crystal & space group & theory & result \\
\hline
C11H7Co2N3O7 & P-1 & r2SCAN+rVV10 & O–H nearest-neighbor distance 0.97 Å; C–H nearest-neighbor distance 1.08 Å; C–O nearest-neighbor distance 1.25 Å; C–N nearest-neighbor distance 1.32 Å; nearest-neighbour C–C distance 1.39 Å; Co–N nearest-neighbor distance 2.02 Å \\
tetragonal Hf5TaRh4 & P4/mmm & DFT-r2SCAN & Hf–Rh nearest-neighbor distance 2.78 Å; Hf–Ta nearest-neighbor distance 2.94 Å \\